First-principles data

formula & system & theory & remark & segregation energy ΔE_seg from a bulk Mo substitutional site (negative if bound) [eV] \\
\hline
Ag at the Σ13 symmetric tilt grain boundary of bcc Mo with boundary plane (510) and tilt axis [001] & Mo substitutional site, 1.3 Å off the boundary plane, 1 solute/0.76 nm² & r²SCAN & this method missed its lab check & -0.63 \\